{"compound": "hexagonal zirconium", "space_group": "P63/mmc", "system": "substitutional Se solute on the Zr site at the (0001) deformation fault (I2)", "method": "r²SCAN", "distance from Se to its nearest atom (on the site nearest the fault plane) [Å]": 3.092, "distance from Se to its nearest atom (far from the fault) [Å]": 3.144, "relaxation volume (far from the fault) [Å³]": -10.6}